| crystal | symmetry | method | formation energy [eV per atom] |
|---|---|---|---|
| AgRhS2 | R3m | HSE06 | -0.51 |
| RbZn2GaSe3S | C2/c | r2SCAN | -1.01 |